Computed values

- B2GaS6Sr [#148]: r²SCAN mass per unit volume 2.865 g/cm3, average nearest-neighbor distance 1.991 Å, unit cell dimension a 5.956 Å, unit-cell edge length c 21.02 Å, average S nearest-neighbor distance 1.807 Å
- Ca4Au2SbP [P2/m]: PET-OMat-S (machine-learned potential) bulk modulus 48 GPa
- YNbO4 (yttrium niobium oxide) [#141], applied [100]–[001] shear of +4.5%: r²SCAN E_strained − E_unstrained 3.027 meV atom⁻¹, shear component of the stress tensor 1.458 GPa
- Ni-In compound Ni2In [#227], constrained to the Cu2In lattice: HSE magnetization M 0.4 μB per atom